MgMn2Pd5 in C2/m, Cd substituting for Pd (next to 2 Mg, 4 Mn and 6 Pd), 1 in 20 by BEEF-vdW (remark: doubtful: it includes the strain energy of another functional's geometry) => substitution energy 0.6 eV
Al1 Ca4 Ga2 in R3̄m, (101̄1) face, 4.4 Å thick by PBEsol+D3(BJ) (remark: doubtful: it includes the strain energy of another functional's geometry) => γ_surf 1.0 J/m^2
Cd7HgS6Te2 in P3m1 by HSE06 => theoretical largest E_g near the Fermi energy 0.225 eV, theoretical energy of the lowest unoccupied state relative to the highest occupied state 0.225 eV
Ca1 Ga2 N4 Si1 in I4̄2m, (100) face, 7.4 Å thick by HSE06 => theoretical band gap E_g 1.1 eV
Ge1 Rh1 Ti1 in P6₃/mmc by LDA (remark: doubtful: it includes the strain energy of another functional's geometry) => E_form -0.8 eV per atom
C1 Ga1 Nb1 Ti1 in P6₃mc, Al_Ga defect, x_Al = 25% by PBEsol => near-Fermi-level density of states (DOS, window half-width ≈ 0.4 eV) 0.337 states/eV per atom
ordered Hg₀.₆Zn₀.₄Te in Cm, Cl_Te defect (site 4 of 5), 1/15 substitution by SevenNet-0 (machine-learned potential) => substitution energy -0.6 eV
orthorhombic perovskite BiInO₃ in Pna2₁, (010) face, 11.3 Å thick by HSE06 => valence band maximum below the vacuum level 6.3 eV
AsS in C2/m, neutral S-on-As antisite, 36-atom cell, As-rich by PET-MAD-S 1.6 (machine-learned potential) (remark: doubtful: it includes the strain energy of another functional's geometry) => formation energy E_f 1.8 eV
scrutinyite-type SnO₂, Li_Sn defect, 1/16 substitution by r2SCAN+rVV10 => net spin magnetisation per cell 3 Bohr magnetons, highest spin magnetic moment among all atomic sites 0.772 Bohr magnetons
Ag1 F6 Ga1 Rb1 in C2, (100) face, 8.6 Å thick by HSE06 => theoretical band gap E_g 0.0 eV
Au1 Co4 Nb1 in F4̄3m, neutral Au_Nb defect, 24-site supercell by r²SCAN => average outward movement of the atoms coordinating the defect site 0.013 angstrom, largest displacement magnitude among host-lattice atoms 0.058 angstrom